Computed values

At the DFT-HSE06 level, a nearest-neighbor V<sub>O</sub>–V<sub>O</sub> pair in disilicon dinitride oxide (Si<sub>2</sub>N<sub>2</sub>O) (#36) (minimum-energy configuration at every charge state) (remark: the supercell may bias an open shell's anisotropy; not checked against measurements) shows a lowest diagonal component of the elastic dipole tensor in its principal axes, for charge state -1 and a Fermi level at the valence band edge (positive if it swells the crystal) of -33.2 eV, a middle eigenvalue of the elastic dipole tensor, charge state -1, E<sub>F</sub> at the valence band maximum (positive for lattice expansion) of -9.6 eV and a highest principal component of the elastic dipole tensor, P<sub>max</sub> (charge state -1, Fermi level at the valence band maximum, positive for expansion of the host) of -2.0 eV.
At the DFT-HSE06 level, a nearest-neighbor O<sub>i</sub>–Zn<sub>Si</sub> pair in silicon (Si) (minimum-energy configuration at every charge state) shows a P<sub>min</sub> (q = 0), lowest principal value of the elastic dipole tensor P<sub>ij</sub> (P > 0 for expansion) of -10.9 eV, a middle principal value of the elastic dipole tensor P<sub>ij</sub> at q = 0 (positive = expands the crystal) of 11.1 eV and a maximum eigenvalue of the elastic dipole tensor P<sub>ij</sub> for q = 0 (positive = expansive) of 12.1 eV.
According to DD-r²SCAN, a nearest-neighbor V<sub>C</sub>–N<sub>C</sub> pair in 4H-silicon carbide (minimum-energy configuration at every charge state) (remark: not checked against measurements) has a lowest diagonal component of the elastic dipole tensor in its principal axes, for charge state +1 and a Fermi level at the valence band edge (positive if it swells the crystal) of -15.3 eV, a middle eigenvalue of the elastic dipole tensor, charge state +1, E<sub>F</sub> at the valence band maximum (positive for lattice expansion) of -14.8 eV and a highest principal component of the elastic dipole tensor, P<sub>max</sub> (charge state +1, Fermi level at the valence band maximum, positive for expansion of the host) of 9.1 eV.
According to DFT-HSE06, Si on Hf's site next to interstitial Cu in monoclinic HfO2 (P21/c) (in its lowest form at each charge) (remark: not checked against measurements) has a lowest diagonal component of the elastic dipole tensor in its principal axes, for charge state +1 and a Fermi level at the valence band edge (positive if it swells the crystal) of -13.8 eV, a middle eigenvalue of the elastic dipole tensor, charge state +1, E<sub>F</sub> at the valence band maximum (positive for lattice expansion) of -0.6 eV and a highest principal component of the elastic dipole tensor, P<sub>max</sub> (charge state +1, Fermi level at the valence band maximum, positive for expansion of the host) of 10.5 eV.